- MgAl2(PO4)2(OH)2·8H2O (P-1): DFT-r2SCAN ΔEf -1.70 eV/atom
- orthorhombic CuRh₃Zr₄ (Pmmm): DFT-r2SCAN ΔEf -0.64 eV/atom
- Li2HfTeO6 (R3): DFT-r2SCAN ΔEf -2.33 eV/atom
- CeS3 (Cmcm): r2SCAN+rVV10 ΔEf -1.56 eV/atom
- orthorhombic Pd₄Ca (Imma): DFT-r2SCAN ΔEf -0.38 eV/atom
- orthorhombic Ta₃SiTe₆ (Pnma): r2SCAN+rVV10 ΔEf -0.45 eV/atom
- K3Sc2TiTe6 (C2/m): r2SCAN+rVV10 ΔEf -1.33 eV/atom
- Hf3NbFe4 (P4/mmm): DFT-r2SCAN ΔEf -0.09 eV/atom
- ScHf5Fe6 (Immm): DFT-r2SCAN ΔEf -0.10 eV/atom
- ZnCrSnSe4 (Imma): DFT-r2SCAN ΔEf -0.63 eV/atom
- rhombohedral Al₄Zr₃C₆ (R3̄m): DFT-r2SCAN ΔEf -0.58 eV/atom
- orthorhombic Sn₃In (Immm): DFT-r2SCAN ΔEf 0.09 eV/atom